Computed values

crystal  space group  functional  E_f [eV atom⁻¹]
RbGaH4  #216  r2SCAN  -0.2
BaSrGa  #216  AM05  -0.1